tetragonal GeO<sub>2</sub>, Cl<sub>O</sub>, charge +1 by DFT-HSE06 -> distance between Cl and its nearest Ge neighbour 2.17 Å, chlorine–germanium separation for the 2nd to 3rd closest neighbouring germanium atoms 2.18 Å